r2SCAN meta-GGA run on AgY4LiO8 [Cmmm] finished: E_form = -2.98 eV atom⁻¹
r2SCAN+rVV10 run on C30H37NO6 [P1] finished: 2p orbital population per C atom (occupied states) = 2.8, mean energy of the filled carbon 2p states measured from the valence band edge = -5.21 eV, 1s orbital population per H atom (occupied states) = 0.7, mean energy of the filled hydrogen 1s states measured from the valence band edge = -5.41 eV, 2p orbital population per O atom (occupied states) = 4.4, mean energy of the filled oxygen 2p states measured from the valence band edge = -4.33 eV
r2SCAN shifted to the HSE06 gap run on K2WO4 [C2/m] finished: long-wavelength refractive index = 1.71, electronic contribution to the dielectric constant = 2.91, refractive index at a wavelength of 589 nm = 1.73, long-wavelength birefringence = 0.012, optical birefringence at 589 nm = 0.013, V-number = 42
r2SCAN+rVV10 run on Rb4PbGe3Br12 [Im-3m] finished: ⟨q_Bader⟩(Rb) = 0.89 e, ⟨q_Bader⟩(Pb) = 1.14 e, ⟨q_Bader⟩(Ge) = 1.01 e, ⟨q_Bader⟩(Br) = -0.64 e
r2SCAN meta-GGA run on Co4Si [I4/m] finished: E_form = -0.11 eV atom⁻¹
r2SCAN meta-GGA run on SnPd6Ni [P4/mmm] finished: electronic density of states N(E_F) with SO coupling = 0.89 per eV per atom
r2SCAN meta-GGA run on GaAuNb4C2 [P-6m2] finished: E_form = -0.55 eV atom⁻¹
r2SCAN+rVV10 run on ScRbGeS3 [P21/m] finished: 3p orbital population per S atom (occupied states) = 4.8, mean energy of the filled sulfur 3p states measured from the valence band edge = -2.88 eV